Simulation summary

formula; symmetry; system; method; remark; result
Bi3InS3Se3; R3m, No. 160; +2% biaxial strain in the (001) plane; PBE+D3(BJ); -; volume 26.4 Å³ per atom
AgGaSSe; Amm2; -; PBE+D3(BJ); -; volume 20.2 Å³ per atom
ScIn2GaO6; R3, No. 146; -3.6% biaxial strain in the (0001) plane; SevenNet-l3i5 (machine-learned potential); -; volume 11.7 Å³ per atom
Ca6PBiCl6; P4/mmm; -; DFT-PBE; without LO-TO splitting; highest-frequency Γ mode without LO–TO splitting 313 cm-1